Simulation summary

| Crystal | Space group | Case | Method | Remark | Result |
|---|---|---|---|---|---|
| Cu8Sb | - | (110) slab, about 11 Å thick, with Au for the outermost Cu | HSE06 | - | theoretical band-gap energy 0.00 eV |
| Pd7In | - | (100) slab, about 8 Å thick, with Al for the outermost In | HSE06 | - | E_vac − EF 5.03 eV |
| diyttrium carbide electride | R-3m, No. 166 | (11-20) surface, 8.9 Å film | r²SCAN | - | specific surface energy 1.43 J/m^2 |
| orthorhombic BaSrMgAs2 | Cmc21, No. 36 | (0 1 0) surface, 17.3 Å film | HISS+SOC | - | theoretical band-gap energy 1.57 eV |
| Ga8Te3Se4S | P1 | As substituting for Se (site 3 of 4), 1 in 8 | M06-SX | - | theoretical largest Eg near the Fermi energy 0.834 eV; theoretical HOMO-LUMO gap 0.000 eV |
| Ag7Cu2 | C2/m | neutral Ag interstitial, 36-atom cell, Cu-rich | r2SCAN+SOC | doubtful: it includes the strain energy of another functional's geometry | formation energy 1.66 eV |
| Ni4AuIn | F-43m | neutral In vacancy, 24-atom cell, from the pure elements | PBEsol | not the ground state; doubtful | formation energy 2.45 eV |
| Mn2Fe5Co | I4mm | (100) surface, 3.9 Å film | PBEsol+DMFT | - | highest long-lived on-site d-electron moment in the paramagnetic (PM) phase 3.669 Bohr magnetons; max. instantaneous d moment 3.798 Bohr magnetons |
| Hf6Ta4AlGaC4 | Cm | - | r²SCAN | - | density of states within about 0.4 eV of the Fermi energy 0.532 states/eV per atom |
| monoclinic In3Ga2PAs4 | Cm, No. 8 | - | PBEsol | - | compression modulus 62 GPa |
| Ir2Pt2Cu3 | P-1 | - | PBEsol | - | volume per atom 13.4 Å3/atom |
| namansilite (NaMnSi2O6) | - | neutral vacancy on the Mn sublattice, 40-atom cell, from the pure elements | PBEsol | - | formation energy 4.60 eV |
| trigonal Sc3Zn4Si2 | P31m, No. 157 | Ge atom occupying a Si lattice site, 1 in 6 | r²SCAN | - | lattice parameter a 6.479 Å; c 4.082 Å; average distance from the dopant site to its 9 nearest neighbors 2.726 Å; relative variation of the volume per atom 0.451 % |
| tetragonal CaMgY2 | P4/mmm, No. 123 | (1 1 0) surface, 5.3 Å film | r²SCAN | - | density of states within about 0.2 eV of the Fermi energy 1.082 states/eV per atom |
| EuRu2As2 | - | (101) slab, about 8 Å thick, with Sb for the outermost As | r²SCAN | - | density of states within about 0.2 eV of the Fermi energy 1.091 states/eV per atom; spin polarization P close to the Fermi level 34.40 %; maximum local spin moment 6.470 Bohr magnetons |
| Y4As2SbBi | P2/m | - | PET-OMat-S (machine-learned potential) | - | ΔHf -1.27 eV/atom |
| NbPd | P4/mmm | (110) surface, 11.8 Å film | r²SCAN | - | E_vac − EF 4.19 eV |
| Ru3CoRh2Al6 | Cmmm | neutral Ru vacancy (site 2 of 2), 36-atom cell | PBEsol | - | density of states within about 0.4 eV of the Fermi energy 0.493 states/eV per atom |
| TlCuF3 | I4/mcm | (100) surface, 5.9 Å film | PBEsol | - | specific surface energy 0.26 J/m^2 |
| Sc2AuAl3 | P63/mmc | - | BEEF-vdW | doubtful: it includes the strain energy of another functional's geometry | ΔHf -0.57 eV/atom |
| rhombohedral YbAl3B4O12 | R32, No. 155 | - | HSE06 | 4f levels left out | theoretical largest Eg near the Fermi energy 7.652 eV; theoretical HOMO-LUMO gap 7.652 eV |
| tetragonal Mg9In2Al | P4/mmm, No. 123 | neutral Al-on-In antisite defect, 48-atom cell | r2SCAN+SOC | - | density of states within about 0.4 eV of the Fermi energy 0.384 states/eV per atom |
| MoNi2Si2 | P4/mbm | neutral Ni-on-Mo antisite, 30-atom cell | PBEsol | - | density of states within about 0.4 eV of the Fermi energy 0.329 states/eV per atom |
| tetragonal TiCu2Ge | P4/mmm, No. 123 | - | HISS | - | elastic stiffness constant C33 166.4 GPa; elastic stiffness constant C44 68.34 GPa; Poisson's ratio (Voigt–Reuss–Hill average) 0.302 |